Q: What does r2SCAN+rVV10 give for Cs1 F6 In2 K1 [Pmn21, orthorhombic]?
A: The shear modulus G is 15 GPa and the modulus of elasticity in tension is 39 GPa.

Task: estimate the DFT (r2SCAN) result for As2 Cs1 Pd2 [C2/m, monoclinic].
Answer: ΔHf -0.6 eV per atom

Q: What does DFT (r2SCAN) give for the (001) surface of CrZr2VN4 [Imma]?
A: The γ_surf is 1.4 J/m^2.

Q: What does r2SCAN+rVV10 give for Cu2 In1 Te2 [I4/mmm, tetragonal]?
A: The shear modulus G is 14 GPa and the modulus of elasticity in tension is 38 GPa.